## LiY(SeO₄)₂ (space group I4̄, tetragonal)
PBE0, of the electrons alone, at long wavelengths results
refractive index: 1.773
birefringence Δn: 0.029

## B-Nb2O5 (space group C2/c)
HSE06, of the electrons alone, at long wavelengths results
refractive index: 2.254
birefringence Δn: 0.245
lab value: refractive index 2.64 (B, at 632.8 nm)

## langasite-type Ca₃Ga₃NbSi₂O₁₄
HSE06, of the electrons alone, at long wavelengths results
refractive index: 1.787
birefringence Δn: 0.071

## Ca₂₃ZnSn₄O₃₂ (space group Cmmm, orthorhombic)
r2SCANh, of the electrons alone, at long wavelengths results
refractive index: 1.801
birefringence Δn: 0.006

## monoclinic NiWO₄
HSE06, on the structure from r2SCAN+U, of the electrons alone, at long wavelengths results
refractive index: 2.223
birefringence Δn: 0.129

## InGaO₂ (space group Pbca, orthorhombic)
r2SCAN, of the electrons alone, at long wavelengths results
refractive index: 2.713
birefringence Δn: 0.383

## PbNiIO₆ (space group P312, trigonal)
HSE06, of the electrons alone, at long wavelengths results
refractive index: 2.190
birefringence Δn: 0.172

## La(CN2)F (space group Cmcm)
r2SCAN, of the electrons alone, at long wavelengths results
refractive index: 2.009
birefringence Δn: 0.361

## MgMo2O7 (space group P21/c)
HSE06, of the electrons alone, at long wavelengths results
refractive index: 1.676
birefringence Δn: 0.092

## Ga2SnO4 (space group Ama2)
r2SCAN, of the electrons alone, at long wavelengths results
refractive index: 1.981
birefringence Δn: 0.081